Simulation summary

As2Br2MgSi2 [R-3m] by r2SCAN+rVV10 → formation energy -0.78 eV per atom
Fe4Ni3 [P-1] by DFT-r2SCAN → largest atomic moment 2.93 μB, magnetisation 1.97 T, size of the spin polarisation at Fermi level 60 %, lead of parallel spins over the best other order 53 meV per magnetic atom
CuAsS2 [Pnma] by DFT-r2SCAN → net magnetic moment 0.00 μB per atom
AuGaO2 [R-3m], (01-12) slab by DFT-r2SCAN → surface energy 0.84 J/m²